Computed values

We ran rev-vdW-DF2 on the band of the bend of OH bonded to Si (the higher in wavenumber of 2 such; one mode per cell) at the reacting site after the step O-Ru(C5H5)* + H2O + H2O → O-Ru(OH)* + CpH + H2O (earlier: RuCp2 binds at O-H and loses Cp as CpH) on (101)-oriented alpha-cristobalite SiO2 with 4.9 Q3 Si-OH surface sites per nm² (1.6 nm² cell) (remark: such values missed their lab check in r2SCAN+rVV10; the product may have lower forms) and found that its harmonic wavenumber is 1070 1/cm.